Simulation summary

[GGA-PBEsol] BaPt3Ga4 (space group P4/mmm): heat of formation = -0.69 eV/atom
[r²SCAN+D4] Ag3SbS2Se2 (space group C2) (remark: doubtful: it includes the strain energy of another functional's geometry): heat of formation = -0.17 eV/atom
[HSE06] Ca2PtNiGe2 (space group P-4m2): heat of formation = -0.65 eV/atom
[LDA] MgYPt2 (space group Fm-3m): heat of formation = -1.00 eV/atom
[PET-MAD-S 1.6+D3(BJ) (machine-learned potential)] CsGeFBr2 (space group P2_1/m): heat of formation = -1.81 eV/atom
[r²SCAN+rVV10] Pd2AuIn3 (space group P-3m1): heat of formation = -0.43 eV/atom
[r²SCAN] PbLaZnNbO6 (space group R3): heat of formation = -2.57 eV/atom
[GGA-PBEsol] Sn4Te5 (space group I4/m): heat of formation = -0.21 eV/atom
[GGA-PBEsol] NbW3VC5 (space group P3m1): heat of formation = -0.21 eV/atom
[r²SCAN] Ru4ZrGe3 (space group Im-3m): heat of formation = -0.39 eV/atom
[r²SCAN] Pb6S2Te3Se (space group Amm2): heat of formation = -0.55 eV/atom
[r²SCAN+SOC] Nb2PdSi2 (space group Immm): heat of formation = -0.70 eV/atom